CaCdS2 (space group P3m1) / DFT-r2SCAN / computed Eg^dir: 2.11 eV